Simulation summary

## trigonal CaEuSnCl6 (calcium europium tin chloride) (space group P3m1)
r2SCAN+rVV10 results
¹¹⁹Sn quadrupole splitting: 0.04 mm/s

## tetragonal Gd2SnO2Cl4 (space group P4mm)
r2SCAN+rVV10 results
¹¹⁹Sn quadrupole splitting: 1.74 mm/s